Calculated properties

formula & space group & system & method & remark & result \\
\hline
tetragonal Au-Ag compound Au₅Ag & P4/mmm, no. 123 & neutral nitrogen at an interstitial site (Nᵢ), 24-atom cell & MS-B86bl & - & density of states N(E) averaged over approximately EF ± 0.4 eV 0.335 states/eV per atom \\
CsAgCl3 & I4/mmm & - & DFT-r2SCAN & doubtful & density of states N(E) averaged over approximately EF ± 0.4 eV 0.228 states/eV per atom \\
rhombohedral Ta-W compound Ta₅W₂ & R-3m, no. 166 & neutral antisite tungsten on the tantalum sublattice (W_{Ta}) (next to 7 Ta and 1 W), 28-atom cell & DFT-PBEsol & - & density of states N(E) averaged over approximately EF ± 0.4 eV 0.910 states/eV per atom \\
tetragonal Mg-Pt-In compound MgPt₂In & P4/mmm, no. 123 & - & MS-PBEl & - & density of states N(E) averaged over approximately EF ± 0.4 eV 0.288 states/eV per atom \\
YAg2Al2 & Cmme & - & DFT-r2SCAN & - & density of states N(E) averaged over approximately EF ± 0.4 eV 0.462 states/eV per atom \\
Pt5NiP & P4/mmm & Sb substituting for P, 1 in 4 & DFT-PBEsol & not the ground state; doubtful & density of states N(E) averaged over approximately EF ± 0.4 eV 1.149 states/eV per atom \\
rhombohedral C2 Hf2 N3 Zr3 & R3m, no. 160 & phosphorus-on-carbon substitution (P_{C}) (next to 3 Hf and 3 Zr), 1 in 8 & DFT (LDA) & - & density of states N(E) averaged over approximately EF ± 0.4 eV 0.255 states/eV per atom \\
MoIr3 & P63/mmc & Pt substituting for Ir, 1 in 18 & DFT (LDA) & - & density of states N(E) averaged over approximately EF ± 0.4 eV 0.678 states/eV per atom \\
tetragonal P2 Sb1 Sr4 & I-42d, no. 122 & - & r2SCAN+rVV10 & - & density of states N(E) averaged over approximately EF ± 0.4 eV 0.761 states/eV per atom \\
orthorhombic V-Cu-Ag compound V₆CuAg₃ & Amm2, no. 38 & - & DFT-PBEsol & doubtful: it relaxed to a cell whose proportions differ from the given one's by over 8% & density of states N(E) averaged over approximately EF ± 0.4 eV 0.832 states/eV per atom; mixing energy relative to V₃Cu₂ and V₃Ag₂ in the I4/mmm structure 26.85 meV/atom \\
CrB-type ScSi & Cmcm, no. 63 & beryllium-on-silicon substitution (Be_{Si}), 1 in 14 & HISS & - & density of states N(E) averaged over approximately EF ± 0.4 eV 0.386 states/eV per atom \\
hexagonal Zr-V-Ru compound Zr₂V₃Ru & P6₃/mmc, no. 194 & titanium-on-zirconium substitution (Ti_{Zr}), 1 in 12 & DFT-PBEsol & - & density of states N(E) averaged over approximately EF ± 0.4 eV 1.035 states/eV per atom \\
hexagonal Sc-Hf-Zn compound Sc₂HfZn₆ & P6/mmm, no. 191 & neutral antisite scandium on the zinc sublattice (Sc_{Zn}), 27-atom cell & vdW-DF3-opt2 & - & density of states N(E) averaged over approximately EF ± 0.4 eV 0.630 states/eV per atom \\
rhombohedral Co₅Te₆ (cobalt telluride) & R-3, no. 148 & - & DFT-r2SCAN & - & density of states N(E) averaged over approximately EF ± 0.4 eV 0.705 states/eV per atom \\
orthorhombic Y-Ga-Al compound YGa₄Al & Pmma, no. 51 & - & HISS & - & density of states N(E) averaged over approximately EF ± 0.4 eV 0.298 states/eV per atom \\
Ti3MnRh2 & P4/mmm & Mo substituting for Ti (14-fold site), 1 in 12 & DFT-PBEsol & - & density of states N(E) averaged over approximately EF ± 0.4 eV 0.856 states/eV per atom \\
cubic Ta-Pt-Cu compound TaPtCu₄ & F-43m, no. 216 & - & DFT-r2SCAN & doubtful: the average over energy may be far from the value at the Fermi level itself, and can even change the other way & density of states N(E) averaged over approximately EF ± 0.4 eV 0.421 states/eV per atom \\
hexagonal MnCoGe (manganese cobalt germanide) & P6₃/mmc, no. 194 & rhodium-on-cobalt substitution (Rh_{Co}), 1 in 12 & HSEsol & - & density of states N(E) averaged over approximately EF ± 0.4 eV 0.256 states/eV per atom; spin polarization near EF -2.95 %; total spin magnetic moment of the cell 53.31 μ_B; maximum local spin moment 3.791 μ_B \\
cubic U-Au-Sn compound U₃Au₃Sn₄ & I-43d, no. 220 & neutral tin-site vacancy (V_{Sn}), 40-atom cell & DFT (LDA) & not the ground state & density of states N(E) averaged over approximately EF ± 0.4 eV 2.367 states/eV per atom; spin polarization near EF 75.43 %; total spin magnetic moment of the cell 21.89 μ_B; maximum local spin moment 1.804 μ_B \\
HfGa2-type TiAl₂ & - & palladium-on-aluminum substitution (Pd_{Al}) (next to 8 Al and 4 Ti), 12.5% Pd & optB88-vdW & - & density of states N(E) averaged over approximately EF ± 0.4 eV 0.569 states/eV per atom \\
PdNi2Si4 & R-3m & Al substituting for Si (9-fold site), 1 in 16 & r2SCAN+SOC & - & density of states N(E) averaged over approximately EF ± 0.4 eV 0.266 states/eV per atom \\
tetragonal Pt₅TlAs (platinum thallium arsenide) & P4/mmm, no. 123 & neutral antisite platinum on the arsenic sublattice (Pt_{As}), 28-atom cell & DFT-PBEsol & - & density of states N(E) averaged over approximately EF ± 0.4 eV 0.546 states/eV per atom \\
tetragonal Ge5 Te1 Y8 & I-4, no. 82 & nickel-on-germanium substitution (Ni_{Ge}) (site 1 of 2), 1 in 10 & DFT (LDA) & - & density of states N(E) averaged over approximately EF ± 0.4 eV 0.651 states/eV per atom \\
LaPtSi2 & Cmcm & - & BEEF-vdW & - & density of states N(E) averaged over approximately EF ± 0.4 eV 0.379 states/eV per atom \\